DFT results

formula; system; theory; remark; result
bare α-Al2O3(0001); Ti atom (bonded to 4 O, and to 3 O of the surface) of intact adsorbed Ti(OMe)4, coverage 0.73 per nm²; HSE06 ΔSCF on r2SCAN+rVV10 geometries; "its lab check passed, but had no case like this; its calibration, in a metal, may not carry over; less sure, as electrons probably drifted into a level that the hole pulls down; less sure for a transition metal in a compound"; E_B(Ti 2p3/2) (adsorbate-free surface E_vac = 0, calibrated to one experimental line) 463.80 eV
adsorbate-free Ti(0001); "surface Ti atom (bonded to 10 Ti, and to C, O and Co of the adsorbate; 0.3 Å below the adsorbate-free surface's top heavy atom) beside the adsorbed product of the step CoCp(CO)2 → Co(C5H5)(CO)* + CO*, adsorbed at an areal density of 0.84/nm²"; RPBE ΔSCF on r2SCAN+rVV10 geometries; "its lab check passed, but had no case like this; the product may have lower forms"; "BE(Ti 2p3/2) relative to the Fermi edge with single-line experimental calibration 453.56 eV; titanium 2p3/2 core-electron binding energy shift (ΔCEBE) from the same level in the substrate -0.17 eV"
pristine TiN(100); "surface Ti atom (bonded to 5 N, and to O of the adsorbate; level with the adsorbate-free surface's top heavy atom) beside the adsorbed product of the step CoCp(CO)2 → Co(C5H5)(CO)* + CO*, adsorbed at an areal density of 0.86/nm²"; PBEsol ΔSCF on r2SCAN+rVV10 geometries; "its lab check passed, but had no case like this; its calibration, in a metal, may not carry over; the product may have lower forms"; BE(Ti 2p3/2) relative to the Fermi edge with single-line experimental calibration 455.01 eV
clean anatase TiO2(101); "surface Ti atom (bonded to 5 O, and to F of the adsorbate; 0.6 Å below the adsorbate-free surface's top heavy atom) beside reacted ClF3 (split into ClF2 (on O) and F (on Ti)), adsorbed at an areal density of 0.86/nm²"; r2SCAN ΔSCF on r2SCAN+rVV10 geometries; "its lab check passed, but had no case like this; its calibration, in a metal, may not carry over; other products may be lower; less sure, as electrons probably drifted into a level that the hole pulls down; less sure for a transition metal in a compound"; E_B(Ti 2p3/2) (adsorbate-free surface E_vac = 0, calibrated to one experimental line) 463.73 eV
bare Co(0001); Ti atom (bonded to 4 Cl, and to Co of the surface) of intact adsorbed TiCl4, coverage 1.19 per nm²; RPBE ΔSCF on r2SCAN+rVV10 geometries; "its lab check passed, but had no case like this; its calibration, in a metal, may not carry over; about the mean of a spin-split line; less sure for a transition metal in a compound"; BE(Ti 2p3/2) relative to the Fermi edge with single-line experimental calibration 454.34 eV
clean C54-TiSi2(001) slab; "surface Ti atom (bonded to 8 Si, and to Cl of the adsorbate; 0.1 Å above the adsorbate-free surface's top heavy atom; one of 2 alike) beside intact adsorbed MoCl5, adsorbed at an areal density of 0.64/nm²"; RPBE ΔSCF on r2SCAN+rVV10 geometries; "its lab check passed, but had no case like this; the thin slab distorts; the surface is metastable, as it has a lower form; its calibration, in a metal, may not carry over; at best metastable, as a reacted form is lower"; BE(Ti 2p3/2) relative to the Fermi edge with single-line experimental calibration 453.96 eV
clean Si(100)-p(2×2) with buckled dimers; "Ti atom (in C6H18N3Ti; bonded to 3 N, and to Si of the surface) of the adsorbed product of the step Ti(NMe2)4 → Ti(NMe2)3* + NMe2*, adsorbed at an areal density of 0.85/nm²"; PBEsol ΔSCF on r2SCAN+rVV10 geometries; "its lab check passed, but had no case like this; its calibration, in a metal, may not carry over; the product may have lower forms; less sure, as electrons probably drifted into a level that the hole pulls down; less sure for a transition metal in a compound"; E_B(Ti 2p3/2) (adsorbate-free surface E_vac = 0, calibrated to one experimental line) 460.41 eV
adsorbate-free Pd(111); "Ti atom (in Cl3Ti; bonded to 3 Cl, and to 3 Pd of the surface) of the adsorbed product of the step TiCl4 → TiCl3* + Cl*, adsorbed at an areal density of 0.95/nm²"; PBEsol ΔSCF on r2SCAN+rVV10 geometries; "its lab check passed, but had no case like this; its calibration, in a metal, may not carry over; the product may have lower forms; less sure for a transition metal in a compound"; BE(Ti 2p3/2) relative to the Fermi edge with single-line experimental calibration 455.14 eV
bare Ta(110); "Ti atom (in Cl2Ti; bonded to 2 Cl, and to 3 Ta of the surface) of the adsorbed product of the step TiCl3* → TiCl2* + Cl* (earlier: TiCl4 dissociates at its bond to Cl), coverage 0.81 per nm²"; PBEsol ΔSCF on r2SCAN+rVV10 geometries; "its lab check passed, but had no case like this; may be in another magnetic state; its calibration, in a metal, may not carry over; the product may have lower forms; less sure for a transition metal in a compound"; BE(Ti 2p3/2) relative to the Fermi edge with single-line experimental calibration 453.44 eV
TiN(001)–amorphous Ta2O5–TiN(001) junction with O added at an areal density of 5.2 nm⁻²; "Ti atom (bonded to 1 O at 1.81 Å and 5 N at 2.04 to 2.23 Å; bonded to the added O; in the electrode's outer plane) at interstitial O (1.8 Å into the amorphous Ta2O5 from the electrode's outer plane) in a stack"; LAK ΔSCF on r2SCAN geometries; "atoms' shifts narrowly missed their lab check; one small model of the interface; includes a wider rearrangement of the stack; atoms move off their sites"; "Ti 2p3/2 CEBE (zero at E_F, scale calibrated to one measured line) 455.87 eV; Ti 2p BE shift vs. the mean BE inside the defect-free electrode 0.96 eV"
monoclinic ZrO2(010) between TiN(001) electrodes with 5.5 more O per nm²; "Ti atom (bonded to 4 O at 1.75 to 2.09 Å and 2 N at 2.13 to 2.27 Å; bonded to the added O; 1.2 Å outside the electrode's outer plane) at interstitial O (2.5 Å into the monoclinic ZrO2(010) from the electrode's outer plane) in a stack"; LAK ΔSCF on r2SCAN geometries; "atoms' shifts narrowly missed their lab check; one small model of the interface; includes a wider rearrangement of the stack; atoms move off their sites"; "Ti 2p3/2 CEBE (zero at E_F, scale calibrated to one measured line) 456.30 eV; Ti 2p BE shift vs. the mean BE inside the defect-free electrode 1.38 eV"